First-principles data

crystal & space group & system & method & remark & result \\
\hline
CoNiSi2 & Pmc21 & - & PET-OMat-S (machine-learned potential) & - & mean atomic volume 11.9 Å^3/atom \\
Mg3ZnO4 & C2/m & - & MACE-MPA-0 (machine-learned potential) & - & Hill-averaged shear modulus GH 96.80 GPa; aggregate Young's modulus Y (VRH) 240.1 GPa \\
TaNbN2 & P-6m2 & - & DFT-LDA & doubtful: it includes the strain energy of another functional's geometry & formation energy -1.54 eV/atom \\
Hf5NbC6 & C2/m & ε_biax = +2.4% in the (001) plane & r2SCAN meta-GGA & - & density of states within about 0.4 eV of the Fermi energy 0.171 states/eV per atom; E(ε) − E(0) 24.74 meV atom⁻¹; average in-plane stress (σxx + σyy)/2 (tensile > 0) 13.18 GPa \\